Q: What does r2SCAN give for delafossite CuInO₂?
A: The magnetic moment is 0.0 μB per atom.

Task: estimate the vdW-DF3-opt2 result for Na4Li2GeSbS2 (Pm).
Answer: magnetic moment 0.0 μB per atom

Q: What does r2SCAN give for AcAl2N3 (Cmc21)?
A: The magnetic moment is 0.0 μB per atom.

Q: What does HSE06 give for Cu₂AgSnP₇ (P2₁/m, monoclinic)?
A: The magnetic moment is 0.0 μB per atom.

Task: estimate the r2SCAN result for ordered Mg₀.₇₅Cd₀.₂₅S (P4̄3m, cubic).
Answer: magnetic moment 0.0 μB per atom

Task: estimate the r2SCAN result for B₅CN₄ (I4̄, tetragonal).
Answer: magnetic moment 0.0 μB per atom

Task: estimate the r2SCAN result for CsBaVO₄ (P2₁2₁2₁, orthorhombic).
Answer: magnetic moment 0.0 μB per atom

Q: What does r2SCAN+rVV10 give for Tl₂In₁₀Sn₃Te₁₉ (C2, monoclinic)?
A: The magnetic moment is 0.0 μB per atom.

Q: What does r2SCAN+rVV10 give for NaBeP (P-6m2)?
A: The magnetic moment is 0.0 μB per atom.

Task: estimate the r2SCAN result for MgPtBi (F4̄3m, cubic).
Answer: magnetic moment 0.0 μB per atom

Task: estimate the vdW-DF-cx result for HfPo2Te3 (Cmcm).
Answer: magnetic moment 0.0 μB per atom

Task: estimate the PBEsol result for La2Cu3Si5 (P4mm).
Answer: magnetic moment 0.0 μB per atom